DFT results

Within optB88-vdW, a (010)-oriented surface of monoclinic RbGeF2Cl (space group P2_1/m) (9.0 Å film) is found to have an IP of 6.0 eV.

A neutral O vacancy (VO) (next to 2 Bi) in cubic Ba4ScBi3O12 (space group Im-3m) (40-atom cell) was studied in DFT-PBEsol, where its near-Fermi-level density of states (DOS, window half-width ≈ 0.4 eV) equals 0.085 states/eV per atom.

A neutral La antisite on the Pd site (LaPd) in tetragonal LaPdZnGe2 (space group I-4m2) (25-atom cell, from the pure elements) was studied in optPBE-vdW (remark: doubtful: it includes the strain energy of another functional's geometry), where its formation energy equals 3.4 eV.

A neutral Ru vacancy (VRu) in monoclinic RuAgO4 (space group C2/c) (24-atom cell) was studied in DFT-PBEsol (remark: doubtful: the average over energy may be far from the value at the Fermi level itself, and can even change the other way), where its near-Fermi-level density of states (DOS, window half-width ≈ 0.4 eV) equals 0.571 states/eV per atom.

orthorhombic Hf3Co6B3Si2Ge (space group Fmm2) was studied in hybrid DFT (HSE06), where its E_f equals -0.5 eV per atom.

Within r²SCAN+SOC, a (110)-oriented surface of tetragonal Ta3Mo2 (space group I4/mmm) (4.5 Å film) (remark: doubtful: it includes the strain energy of another functional's geometry) is found to have a surface energy per unit area of 2.8 J/m2.

The (110) surface of V10Co (space group C2/m) (7.7 Å film) was studied in MEAM (force field), where its surface energy per unit area equals 2.6 J/m2.

Within TM, a (11-20)-oriented surface of hexagonal HfTe (space group P-6m2) (5.5 Å film) is found to have a work function Φ of 3.7 eV.

Within PET-OMat-S (machine-learned potential), a Sb-on-Te substitution (SbTe) (site 1 of 5) in orthorhombic Pb7HgTe8 (space group Pmmm) (1 in 16) is found to have an energy of substitution of 1.4 eV.

Within r²SCAN+SOC, Sb substituting for Te (next to 5 Pb and 1 Sn) in Pb3Sn2HgTe6 (space group Pm) (1 in 12) (remark: doubtful: it includes the strain energy of another functional's geometry) is found to have an energy of substitution of 1.0 eV.

Within DFT (r2SCAN), a Pt-on-Cu substitution (PtCu) in hexagonal CaCu2Ga3 (space group P6/mmm) (1 in 12) is found to have a unit cell dimension a of 5.327 angstrom, a cell length c of 4.066 angstrom, a ⟨dNN⟩ (dopant site, 6-fold coordination) of 2.584 angstrom and a ΔV_atom/V_atom of 0.778 %.

A Li-on-Zn substitution (LiZn) in chalcopyrite-type ZnSnSb2 (1 in 8) was studied in SCAN (remark: doubtful: it includes the strain energy of another functional's geometry), where its energy of substitution equals -0.1 eV.

Within OFR2, Hf6PtP2 (space group P-62m) is found to have a near-Fermi-level density of states (DOS, window half-width ≈ 0.2 eV) of 0.604 states/eV per atom.

The (111) surface of L12 Fe3Ni (space group Pm-3m) (4.0 Å film) was studied in SevenNet-l3i5 (machine-learned potential), where its surface energy per unit area equals 1.5 J/m2.

Zn substituting for Ga (8-fold site) in La2Pt4PdGa3 (space group C222) (1 in 9) was studied in DFT (r2SCAN), where its unit cell dimension a equals 5.828 angstrom, its b-axis length equals 5.871 angstrom, its cell length c equals 11.33 angstrom, its ⟨dNN⟩ (dopant site, 8-fold coordination) equals 2.783 angstrom and its ΔV_atom/V_atom equals -0.173 %.

Within SevenNet-l3i5 (machine-learned potential), orthorhombic BaAu2SnS4 (space group I222) (remark: without LO-TO splitting) is found to have an ω_max(Γ) of 317 cm⁻¹.